- Co<sub>2</sub>Cu<sub>2</sub>Al (space group I4/mmm): DFT (LDA) formation energy -0.10 eV per atom
- YCo<sub>2</sub>BGe (space group I4mm): MACE-MPA-0 (machine-learned potential) formation energy -0.52 eV per atom
- Ba<sub>5</sub>Se<sub>2</sub>S<sub>2</sub>Te (space group Cm): DFT-PBEsol formation energy -2.02 eV per atom
- C15 ZrIr<sub>2</sub>: mBEEF formation energy -0.80 eV per atom
- Ba<sub>3</sub>Sr<sub>3</sub>BiSb<sub>2</sub>Cl<sub>3</sub> (space group Cm): PET-MAD-S 1.6 (machine-learned potential) formation energy -1.84 eV per atom
- Co10InRh3Ni2 (space group Pm): DFT-PBEsol formation energy 0.11 eV per atom
- MnNiS4 (space group C2/m): r²SCAN+rVV10 (remark: doubtful: it includes the strain energy of another functional's geometry) formation energy -0.59 eV per atom
- Ir3Co (space group I4/mmm): DFT-HSE06 (remark: doubtful: it includes the strain energy of another functional's geometry) formation energy -0.07 eV per atom
- Fe<sub>2</sub>SiGe<sub>7</sub>As<sub>3</sub>P<sub>5</sub> (space group P1): DFT-r2SCAN formation energy -0.10 eV per atom
- NbMoSe4 (space group Pmma): HSE06+D3(BJ) formation energy -0.85 eV per atom
- Ni<sub>2</sub>Ag<sub>2</sub>In<sub>5</sub>Bi (space group P3m1): DFT-HSE06 (remark: doubtful: it includes the strain energy of another functional's geometry) formation energy -0.03 eV per atom
- GeSi<sub>4</sub> (space group I4<sub>1</sub>/amd): PET-OMAD-S (machine-learned potential) formation energy 0.01 eV per atom
- Ga<sub>4</sub>AlN<sub>2</sub>AsP<sub>2</sub> (space group Pm): SevenNet-l3i5 (machine-learned potential) formation energy -0.25 eV per atom
- Co<sub>4</sub>Hf<sub>2</sub>Si<sub>3</sub>Ge (space group Amm2): SevenNet-l3i5 (machine-learned potential) formation energy -0.71 eV per atom
- YNi2Cu (space group R-3m): DFT-HSE06 (remark: doubtful: it includes the strain energy of another functional's geometry) formation energy -0.24 eV per atom
- NaTePO<sub>5</sub> (space group P-1): r²SCAN-L (remark: doubtful: it includes the strain energy of another functional's geometry) formation energy -1.85 eV per atom
- Cu<sub>4</sub>Mg<sub>2</sub>SiGeS<sub>8</sub> (space group Amm2): SCAN (remark: doubtful: it includes the strain energy of another functional's geometry) formation energy -0.79 eV per atom
- Bi4Se3O4 (space group Amm2): SevenNet-l3i5 (machine-learned potential) formation energy -0.86 eV per atom
- In5N4P (space group R3m): DFT-r2SCAN formation energy -0.03 eV per atom
- Zr<sub>3</sub>N (space group P-31c): DFT (LDA) (remark: doubtful: it includes the strain energy of another functional's geometry) formation energy -1.09 eV per atom
- BaSr<sub>2</sub>Ga<sub>2</sub>Si<sub>2</sub> (space group Immm): DFT-PBEsol formation energy -0.51 eV per atom
- W<sub>4</sub>Cr<sub>9</sub> (space group R-3m): DFT-r2SCAN formation energy 0.28 eV per atom
- Ta<sub>2</sub>AlC MAX phase (space group P6<sub>3</sub>/mmc): vdW-DF3-opt1 (remark: doubtful: it includes the strain energy of another functional's geometry) formation energy -0.58 eV per atom
- Ca<sub>4</sub>Rh<sub>4</sub>SnSi<sub>2</sub>GeN<sub>4</sub> (space group Pm): DFT-PBEsol formation energy -0.85 eV per atom
- ZrNi<sub>2</sub>Ge<sub>3</sub> (space group I4/mmm): DFT-PBEsol formation energy -0.56 eV per atom
- FeCo<sub>3</sub>B<sub>2</sub> (space group Fmm2): MACE-MPA-0 (machine-learned potential) formation energy -0.28 eV per atom
- Ru<sub>2</sub>PtGa<sub>3</sub> (space group P4/mmm): DFT-r2SCAN formation energy -0.45 eV per atom
- Fe<sub>2</sub>CoGe (space group F-43m): SCAN (remark: doubtful: it includes the strain energy of another functional's geometry) formation energy -0.22 eV per atom
- Ta<sub>3</sub>Nb<sub>2</sub>Au (space group P4/mmm): r²SCAN+SOC formation energy -0.05 eV per atom
- Ti<sub>4</sub>TaRu<sub>3</sub>Cu<sub>2</sub> (space group R3m): PET-OMAD-S (machine-learned potential) formation energy -0.36 eV per atom
- Rh4Pt5 (space group I4/mmm): r²SCAN-L (remark: doubtful: it includes the strain energy of another functional's geometry) formation energy 0.00 eV per atom
- BaScAuTe3 (space group P21/m): DFT-HSE06 formation energy -1.33 eV per atom